Calculated properties

Crystal & System & Functional & Remark & Quadrupole coupling eQVzz/h of ⁹¹Zr [MHz] \\
\hline
m-ZrO₂ & substitutional carbon on the oxygen site next to substitutional carbon on the oxygen site (C(O)–C(O)), charge +1, spin 1/2, on the O site with 3 Zr at a mean 2.09 Å and the O site with 3 Zr at a mean 2.09 Å, about C1 symmetry, nucleus: Zr with 6 O at 2.04 to 2.29 Å and 1 C at 2.36 Å, 3.27 Å from the atom with the most spin & PBEsol on HSE06 geometries & not checked against measurements & -26.1 \\